Calculated properties

1. β-Ca$_{3}$N$_{2}$: DFT (r2SCAN) electronic dielectric constant 6.00, ionic dielectric constant 9.48, index of refraction (n) 2.45, n$_{max}$ − n$_{min}$ 0.254, sub-bandgap reflectance 0.177, α$_{e}$ 13.5 Å³ per formula unit